bilayer with MgBr$_{2}$ on top of BiOI
functional: r2SCAN+rVV10 with HSE06 band edges
remark: this method failed a lab check: barrier for holes
valence band step from the top layer to the bottom layer: 1.29 eV

MgF$_{2}$ (100) grown on AlInP$_{2}$ (001) [zincblende (100)]
functional: r2SCAN+rVV10 with HSE06 band edges
valence band step from the substrate to the film: -6.99 eV
conduction band step from the substrate to the film: 0.456 eV

F-43m CdS(110) on I-42d CuAlS2(110)
functional: r2SCAN+rVV10 with HSE06 band edges
valence band step from the substrate to the film: -0.767 eV
conduction band step from the substrate to the film: -1.79 eV

SrS (100) on SiS$_{2}$ (010)
functional: r2SCAN+rVV10
W$_{sep}$: 0.213 J/m2
minimum distance across the interface d$_{min}$: 3.30 Å
interface dipole barrier: 0.0209 eV

Immm LiC(101) on Fd-3m Si(100), fit 3
functional: r2SCAN+rVV10
W$_{sep}$: 1.00 J/m2
minimum distance across the interface d$_{min}$: 1.86 Å
interface dipole barrier: -2.74 eV

Ag (111) on K$_{3}$Sb (0001)
functional: r2SCAN+rVV10
remark: this method failed a lab check: work of separation
W$_{sep}$: 0.618 J/m2

Pmmn RuB2(110) on I-42d MgGeAs2(110)
functional: r2SCAN+rVV10 with HSE06 band edges
remark: this method failed a lab check: a barrier's change between two metals on one substrate
Schottky barrier height for electrons: 0.642 eV
Schottky barrier height for holes: 0.871 eV

LaCu$_{2}$ (10$\bar{1}$1) on W$_{2}$B (001)
functional: r2SCAN+rVV10
W$_{sep}$: 3.33 J/m2
minimum distance across the interface d$_{min}$: 2.56 Å
ΔΦ (film relative to the substrate): -2.03 eV